First-principles data

- zinc-blende ZnS, vanadium on the Zn site: r2SCAN meta-GGA distance from the V atom to its nearest neighbour, S (charge +1) 2.34 Å, displacement of the V atom from the lattice site (charge +1) 0.04 Å, distance from the V atom to its nearest neighbour, S (charge 0) 2.41 Å, displacement of the V atom from the lattice site (charge 0) 0.12 Å